First-principles data

crystal, functional, remark, result
Fd-3m PrPt2(110) on Fm-3m PbSe(110), r2SCAN+rVV10, this method failed a lab check: work of separation, ideal work of separation 1.74 J m⁻²
rhombohedral InGaZnO4(11-20) with a monoclinic As2Te3(001) overlayer, r2SCAN+rVV10, -, ideal work of separation 0.44 J m⁻²; shortest interatomic distance across the interface 1.84 Å; dipole-induced potential shift at the interface -0.23 eV
cubic InAs(110) with a tetragonal HfH2(101) overlayer, r2SCAN+rVV10, this method failed a lab check: work of separation, ideal work of separation 1.26 J m⁻²
Pm-3m HfRu(100) on Fm-3m SrO(100), r2SCAN+rVV10, this method failed a lab check: work of separation, ideal work of separation 1.30 J m⁻²